Computed values

Compound; Space group; Theory; Remark; Result; experiment
FeGa2O4; Imma; r2SCAN+rVV10; -; "largest atomic moment 3.39 μB; magnetisation 0.00 T; size of the spin polarisation at Fermi level 0.0 %; lead of parallel spins over the best other order -28 meV per magnetic atom"; -
full-Heusler SnMnCu2; -; r2SCAN; -; "largest atomic moment 3.98 μB; magnetisation 0.81 T; size of the spin polarisation at Fermi level 21 %; lead of parallel spins over the best other order 110 meV per magnetic atom"; ordered moment 4.1 μB (Heusler, for Mn), saturation moment per atom 1.02 μB
FePd6C; R-3; r2SCAN; -; "largest atomic moment 3.54 μB; magnetisation 0.39 T; size of the spin polarisation at Fermi level 20 %; lead of parallel spins over the best other order 87 meV per magnetic atom"; -
VFeCoO5; C2/c, #15; r2SCAN; -; "largest atomic moment 3.77 μB; magnetisation 0.00 T; lead of parallel spins over the best other order -119 meV per magnetic atom"; -
Eu2HfO5; Imm2; r2SCAN; -; "largest atomic moment 5.95 μB; magnetisation 1.23 T; lead of parallel spins over the best other order 1 meV per magnetic atom"; -
BiEuBa2O6; R-3, #148; r2SCAN+rVV10; the magnetic order is undecided; "largest atomic moment 5.90 μB; magnetisation 0.43 T; lead of parallel spins over the best other order 0.0 meV per magnetic atom"; -
MnCoLaRaO6; P-1, #2; r2SCAN+U; -; "largest atomic moment 2.96 μB; magnetisation 0.00 T; lead of parallel spins over the best other order -8 meV per magnetic atom"; -
Ruddlesden–Popper TiEuKO4; P4/nmm, #129; r2SCAN; -; "largest atomic moment 5.96 μB; magnetisation 0.73 T; lead of parallel spins over the best other order 6 meV per magnetic atom"; -